Simulation summary

KMg4SbBi2 in P4/mmm, +2.4% uniaxial strain along [001], other dimensions held
functional: r²SCAN
strain energy: 1.979 meV per atom
uniaxial stress (tension positive): 0.811 GPa

ordered Ga0.5Al0.5P in No. 160, (0001) biaxial strain, ε = -0.75%
functional: GGA-PBEsol
strain energy: 1.405 meV per atom
average in-plane normal stress (+ tensile, − compressive): -1.467 GPa

In4GaP2Sb3 in R3m, +0.8% biaxial strain in the (0001) plane
functional: PET-OMat-S (machine-learned potential)
strain energy: 1.085 meV per atom
average in-plane normal stress (+ tensile, − compressive): 0.689 GPa

Ca2V2O7 (calcium pyrovanadate) in No. 2, ε_[010] = +3%, uniaxial
functional: GGA-PBEsol
strain energy: 4.022 meV per atom
uniaxial stress (tension positive): 3.294 GPa

KRb3Cl4F4 in Amm2, +1.8% shear strain between [001] and [100]
functional: MACE-MPA-0 (machine-learned potential)
strain energy: 0.035 meV per atom
shear stress: 0.024 GPa

CaWO4 (calcium tungstate) in No. 13, (100) biaxial strain, ε = -0.8%
functional: PET-MAD-S 1.6 (machine-learned potential)
strain energy: 1.026 meV per atom
average in-plane normal stress (+ tensile, − compressive): -1.584 GPa

K3NaMoWO8 in No. 156, uniaxial strain ∥ [11-20]: +1%, transverse dimensions constant
functional: r²SCAN
strain energy: 0.268 meV per atom
uniaxial stress (tension positive): 0.503 GPa

ε-Au3In, ε_[001] = -3%, uniaxial
functional: HSE
remark: doubtful
strain energy: 3.754 meV per atom

Ge2Si in No. 164, biaxially strained by +1.5% in the (0001) plane, cell otherwise fixed
functional: MS2
strain energy: 6.117 meV per atom
average in-plane normal stress (+ tensile, − compressive): 3.022 GPa

CsPSSe2 in Immm, -0.8% uniaxial strain along [100]
functional: r2SCAN+SOC
strain energy: 0.184 meV per atom
uniaxial stress (tension positive): -0.222 GPa

TiBiS2 in No. 187, under +3.6% shear between [11-20] and [0001]
functional: PET-OMat-S (machine-learned potential)
strain energy: 1.149 meV per atom
shear stress: 0.487 GPa

CsNO3 (cesium nitrate) in No. 59, biaxially strained by +2% in the (100) plane, cell otherwise fixed
functional: PET-MAD-S 1.6 (machine-learned potential)
strain energy: 2.287 meV per atom
average in-plane normal stress (+ tensile, − compressive): 0.991 GPa